Simulation summary

r2SCAN predicts that ZnHg4Se2Te3 (space group Cm) has a mixing energy relative to Zn5Se2Te3 and Hg5Se2Te3 in the Imm2 structure of 4.670 meV per atom.